Calculated properties

At the r²SCAN+rVV10 level, KBr3 [Pnma] shows a ΔH_f of -1.04 eV per atom.
According to DD-RSH-CAM with spin-orbit coupling, RaBaSiSeS3 [Pnma] has a calculated E_g of 4.52 eV.
According to DFT (r2SCAN), the La-Mn-Ni-Cu compound LaMnNi3Cu [P6_3/mmc] has a ρ_calc of 7.99 g/cc, an energy relative to the most stable decomposition products of 57 meV atom⁻¹, a cohesion energy of 4.37 eV per atom and a DOS at the Fermi level of 0.57 per eV per atom.
According to DFT (r2SCAN), 1T-Sc2CCl2 [P-3m1] has a V/N of 18.7 Å3/atom.
At the DFT (r2SCAN) level, HfNiB2 [Pnma] shows a bulk elastic modulus of 244 GPa.
At the hybrid DFT (HSE06) level, the lithium copper hafnium selenide LiCu3HfSe4 [P-43m] shows a calculated E_g of 2.75 eV.
According to r²SCAN+rVV10, RuO(SeO3) [C2/m] has a magnetic moment per atom of 0.00 μB per atom.
According to DFT (r2SCAN), NaMo6Se2S6 [R-3] has a V/N of 19.5 Å3/atom.
According to DFT (r2SCAN), the manganese arsenide MnAs2 [P2_1/c] has a ρ_calc of 6.07 g/cc, an energy relative to the most stable decomposition products of 43 meV atom⁻¹, a cohesion energy of 3.24 eV per atom and a DOS at the Fermi level of 0.18 per eV per atom.
According to hybrid DFT (HSE06), La2MgTiO6 (lanthanum magnesium titanate) [I4/m] has a magnetic moment per atom of 0.00 μB per atom.
At the DFT (r2SCAN) level, Hg4SO4 [Fddd] (no spin) shows a V/N of 19.9 Å3/atom.
At the DFT-PBEsol level, the copper iron oxide CuFe3O6 [R3] (compare: mixture) shows a DFT energy gap at the PBEsol level of 0.00 eV.